At the DFT-HSE06 level, lead incorporated on the molybdenum sublattice (Pb_Mo) in 2H-molybdenum diselenide (remark: a less sure level) shows a ZPL (e⁻ capture at q = 0) of 0.89 eV, an E_rel (e⁻ capture at q = 0) of 0.02 eV, a luminescence peak if a centre of charge 0 captures an electron radiatively of 0.87 eV and an emission FWHM at room temperature for electron capture in charge state 0 of 0.08 eV. According to rev-vdW-DF2 on r²SCAN+rVV10 geometries, the reaction Al-O + HCl → Al-Cl + H-O of one molecule with one Al-O bond in amorphous phase of HfAl₂O₅ (lowest obtained in a survey of bonds of the same type) (remark: the same calculation in r2SCAN+rVV10 missed its lab check on reaction energies; a learned potential made the glass; the search is unsure in glasses with a metal; includes a lasting rearrangement of the glass) has an energy of the product minus that of the free molecule plus the empty glass of 0.02 eV. At the r²SCAN+rVV10 level, a supported In_5 cluster on Mo(110) with a half-monolayer (2×1) adlayer of O in 3-fold hollows (lowest-energy flat-lying configuration) shows a smallest In-In separation within the cluster of 3.10 Å, a closest contact with a surface O atom of 2.38 Å, a sum of the Bader charges of the cluster atoms of 1.80 e, a μ_spin(cluster), Hirshfeld of 0.0 μB and an adhesion energy of the cluster to the support, without cluster relaxation energy (positive = attractive) of 9.46 eV. At the PBEsol on r²SCAN geometries level, potassium diffusion by exchange with a vacancy in ditantalum nitride in P-31m (occupying the Ta lattice site, associated with a missing Ta atom) (remark: not checked against measurements; activation energies built on it missed their lab check) shows a barrier to migration parallel to the (001) plane of 5.07 eV, an upper bound on the migration barrier for three-dimensional diffusion of 5.34 eV and a highest transition-state energy among the impurity hops, referenced to the ground-state impurity–vacancy complex of 4.48 eV.